| Formula | Case | Functional | Remark | Total spin population on the Al atoms [electrons] | Total spin population on the C atoms [electrons] | Total spin population on the N atoms [electrons] | Total spin population on the O atoms [electrons] |
|---|---|---|---|---|---|---|---|
| corundum (aluminum oxide) | nitrogen–carbon complex (NO–CAl), charge +1, spin 1/2, about C1 symmetry | HSE06 | this charge is never the stable one | 0.01 | 0.01 | 0.62 | 0.37 |